With SCAN, we obtain for Bi substituting for Sn (4-fold site) in Sn5C3 in P-43m (1 in 20) an electronic density of states near the Fermi level (within about 0.4 eV) of 0.239 states/eV per atom.
With PBEsol, we obtain for a Cu-on-Ni substitution (6-fold site) in LaNiZn in P31m (1 in 9) an electronic density of states near the Fermi level (within about 0.4 eV) of 0.679 states/eV per atom.
With rVV10, we obtain for an Al-on-Sn substitution in ZrSnTe4 in P-3m1 (1 in 4) an electronic density of states near the Fermi level (within about 0.4 eV) of 0.454 states/eV per atom.
Calculations on TaVNb4N6 in P-62m with PBE yield an electronic density of states near the Fermi level (within about 0.4 eV) of 0.137 states/eV per atom.